Simulation summary

compound; space group; theory; result
Ta3Li2; I4/mmm, #139; PET-OMat-S (machine-learned potential); volume 17.9 A^3/atom
Sn3SiGe4; Cm, #8; r2SCAN-L; electronic density of states near the Fermi level (within about 0.2 eV) 0.078 states/eV per atom